DFT results

compound & space group & method & result \\
\hline
RbAmPS4 & P21/m, No. 11 & r2SCAN+rVV10 & net moment 1.0 μB/atom \\
K3GdP2 & Ibam, No. 72 & r2SCAN+rVV10 & site moments (Gd) 7.02 μB; site moments (P) -0.05 μB \\